crystal	symmetry	case	lab value	method	remark	result
Cd3S2Te4Zn3	#8	(001) plane strained biaxially by +1.5%	-	PET-OMAD-S (machine-learned potential)	-	lowest optical phonon at the zone centre (negative if imaginary) 24.79 cm⁻¹
CrCuTe4	#10	-	-	DFT (PBEsol)	without LO-TO splitting	highest zone-center phonon frequency 249 cm-1
CN2Nb2Ti	#139	-	-	DFT (PBEsol)	-	bulk modulus 295 GPa
PbS2Sn	#8	-	PbS2Sn (teallite, Pnma): density = 6.501 g/cm³	r²SCAN+rVV10	-	lattice constant a 6.973 Å; lattice constant b 4.025 Å; lattice constant c 7.808 Å; density 6.192 g/cm³; mean distance to the nearest neighbour 2.764 Å; mean distance from S to its 3 nearest neighbours 2.765 Å
BaPtZn	#194	+2% [11-20] uniaxial strain	-	DFT (PBEsol)	-	lowest optical phonon at the zone centre (negative if imaginary) 47.53 cm⁻¹
GaGeInSe3	#42	-	-	DFT (PBEsol)	-	volume 22.3 Å³/atom
In4LuS8Sc	#12	-	-	PET-MAD-S 1.6 (machine-learned potential)	-	formation energy -1.23 eV/atom
ordered Li3Sb0.5As0.5	#129	SL with (m, n) = (2, 2)	-	rMS-RPBEl	-	formation energy -0.65 eV/atom